Computed values

Within r2SCAN+rVV10, Al2 Si1 Te1 in No. 122 is found to have a mean Al Bader volume of 9.5 Å³, a mean Si Bader volume of 40.8 Å³ and a mean Te Bader volume of 45.2 Å³. Cl7 O1 S1 Ta1 in No. 62 was studied in r2SCAN+rVV10, where its mean Ta Bader volume equals 10.7 Å³, its mean O Bader volume equals 15.6 Å³, its mean S Bader volume equals 14.2 Å³ and its mean Cl Bader volume equals 30.3 Å³.